Calculated properties

Crystal, Space group, System, Theory, Remark, Result
rocksalt indium nitride, No. 225, "(001) face, 9.3 Å thick", rev-vdW-DF2, doubtful: it includes the strain energy of another functional's geometry, surface energy σ 0.94 J m⁻²
WC-type VN, P-6m2, -, PBE, doubtful, N(E) within ~0.2 eV of E_F 0.153 states/eV per atom